Calculated properties

* beta-GaS (P63/mmc), Cd substituting for Ga, 6.25% Cd: LDA (remark: doubtful: the moment doesn't fit the electron count, so bands are partly filled on this k-mesh) total spin moment m_s of the cell 0.539 μB, maximum local spin moment 0.097 μB